monoclinic ZrAg$_{5}$ (space group C2/m), Au$_{Ag}$ center (next to 12 Ag), substitution level 1/30 by r2SCAN+SOC -> near-Fermi-level density of states (DOS, window half-width ≈ 0.4 eV) 0.426 states/eV per atom
Co2Pt3Ni4 (space group C2/m), (001) surface, 11.1 Å film by r2SCAN meta-GGA -> work function Φ 4.9 eV
rhombohedral PtNi$_{3}$O$_{6}$ (space group R3), neutral Pt$_{Ni}$ center (site 2 of 3), 40-atom supercell by DFT (PBEsol) (remark: doubtful: the moment doesn't fit the electron count, so bands are partly filled on this k-mesh) -> total spin moment per cell 2.344 μ_B, maximum site-projected spin moment 1.256 μ_B
monoclinic Bi$_{2}$TeSe$_{2}$ (space group Cm) by HSE06+D3(BJ) (remark: doubtful: it includes the strain energy of another functional's geometry) -> enthalpy of mixing ΔH$_{mix}$ from the R3m end members Bi$_{2}$Te$_{3}$ and Bi$_{2}$Se$_{3}$ -1.178 meV atom⁻¹
orthorhombic Ag$_{3}$In(001) surface (space group Pmmn), 5.1 Å thick by r2SCAN meta-GGA -> surface energy per unit area 0.7 J m-2
Ba2SnBiO6 (space group Fm-3m), neutral Ba vacancy, 40-atom cell, from the pure elements by PET-MAD-S 1.6 (machine-learned potential) -> formation energy 6.9 eV
MnPt12In3 (space group P4/mmm), neutral In vacancy (site 2 of 2), 32-atom cell by DFT (PBEsol) -> near-Fermi-level density of states (DOS, window half-width ≈ 0.4 eV) 0.781 states/eV per atom, near-E$_{F}$ spin polarization 9.79 %, total spin moment per cell 7.793 μ_B, maximum site-projected spin moment 3.793 μ_B
monoclinic ordered BeHg$_{0.5}$Zn$_{1.5}$S$_{3}$(100) surface (space group C2), 16.7 Å thick by sX-LDA -> E$_{vac}$ − E$_{CBM}$ 3.8 eV
tetragonal SrAg$_{3}$Ga (space group I4mm), neutral Ga$_{i}$ center, 25-atom supercell by r2SCAN meta-GGA -> near-Fermi-level density of states (DOS, window half-width ≈ 0.4 eV) 0.389 states/eV per atom
monoclinic TiMo$_{2}$NbC$_{4}$ (space group C2/m) by r2SCAN meta-GGA -> near-Fermi-level density of states (DOS, window half-width ≈ 0.2 eV) 0.251 states/eV per atom
triclinic TlIn$_{3}$ZrTe$_{4}$ (space group P$\bar{1}$) by SOGGA11 (remark: doubtful: it includes the strain energy of another functional's geometry) -> formation energy -0.5 eV/atom
hexagonal triuranium octaoxide, Hf$_{U}$ center, with 11.1% hafnium by r2SCAN meta-GGA -> total spin moment per cell 4 μ_B, maximum site-projected spin moment 0.810 μ_B